First-principles data

| compound | system | method | remark | ground-state Bader charge of Ru [e] | final-state partial charge on Ru from Bader analysis, including the charge of the core hole [e] |
|---|---|---|---|---|---|
| (0001) face of ruthenium with 25% of its hcp hollows filled by oxygen in a 2×2 superstructure | surface Ru atom (bonded to 9 Ru, and to 2 C of the adsorbate; 1.1 Å below the adsorbate-free surface's top heavy atom) beside intact adsorbed thiophene, θ = 0.99 nm⁻² | r2SCAN on r2SCAN+rVV10 geometries | partly dissociated, with a bond stretched by over 18%; a bond of the surface opens | 0.10 | -0.21 |